Simulation summary

compound	method	remark	result
AlInN2(110) (Pmc2_1) [wurtzite (10-10)] on top of BiVO4(11-1) (C2/c), coincidence cell 3	r2SCAN+rVV10	-	ideal work of separation (W_sep) 1.77 J/m^2; shortest nearest-neighbour distance across the interface 1.80 Å; interface dipole 0.114 eV
amorphous SiO2/HfO2 with an oxide layer of Rb	r²SCAN	a learned potential made the glass	Vt shift -2.17 V; increase in stack thickness 2.87 Å; excess energy per cation over the crystalline oxide -1.72 eV
Ba2ZnAs2(010) (Ibam) on top of SnO2(110) (P4_2/mnm)	r2SCAN+rVV10	-	ideal work of separation (W_sep) 1.37 J/m^2; shortest nearest-neighbour distance across the interface 2.80 Å; interface dipole -2.81 eV
film of SiC(111)B (F-43m) on Be2C(111) (Fm-3m)	r2SCAN+rVV10 with HSE06 band edges	-	valence band offset (SiC relative to Be2C) -2.03 eV; conduction band offset (SiC relative to Be2C) -1.72 eV
Im-3m Fe(100) on Pm-3m RbMnF3(100)	r2SCAN+rVV10 with HSE06 band edges	this method failed a lab check: a barrier's change between two metals on one substrate	electron injection barrier 2.65 eV; hole injection barrier 2.83 eV
Pt(111) (Fm-3m) on top of SrCaSn(100) (Pnma), coincidence cell 2	r2SCAN+rVV10	this method failed a lab check: work of separation	ideal work of separation (W_sep) 2.06 J/m^2
Ni3Sn4(100) (C2/m) on top of W(110) (Im-3m)	r2SCAN+rVV10	-	ideal work of separation (W_sep) 3.55 J/m^2; shortest nearest-neighbour distance across the interface 2.40 Å; V_CPD -0.507 eV
film of AgGaSe2(103) (I-42d) on CuInSe2(103) (I-42d), coincidence cell 2	r2SCAN+rVV10 with HSE06 band edges	-	valence band offset (AgGaSe2 relative to CuInSe2) -0.323 eV; conduction band offset (AgGaSe2 relative to CuInSe2) 0.324 eV